{"compound": "reaction Ru(acac)2(CO)2* → Ru(acac)(CO)2* + acac* on Ru(0001) precovered with 5.0 O per nm²", "system": "1.59 nm² cell, acac: acetylacetonate", "method": "RPBE//rev-vdW-DF2", "remark": "a lower path may have been missed; any barrier to entering the layer is left out; DFT didn't follow the whole path", "energy of the transition state relative to the gas-phase reactant [eV]": 1.55}
{"compound": "loss of one O atom from adsorbed MoOF4 to the Mo(110) surface, leaving MoF4* and O*, at a boron precoverage of 23.2 atoms per nm²", "system": "surface cell area 1.12 nm²", "method": "optB88-vdW//rev-vdW-DF2", "remark": "the same calculation in rev-vdW-DF2 missed its lab check on clean surfaces' barriers; DFT didn't follow the whole path", "energy of the transition state relative to the gas-phase reactant [eV]": -0.40, "energy of the transition state less that on the clean surface, both relative to the gas [eV]": 3.18}